DFT results

formula; space group; system; method; average DOS within approximately ±0.2 eV of the Fermi level [states/eV per atom]; elastic strain energy [meV/atom]; mean in-plane stress (negative in compression) [GPa]
Au₂SnSb₂; #166; biaxially strained by -3% in the (0001) plane; HSE06; 0.419; 7.854; -1.558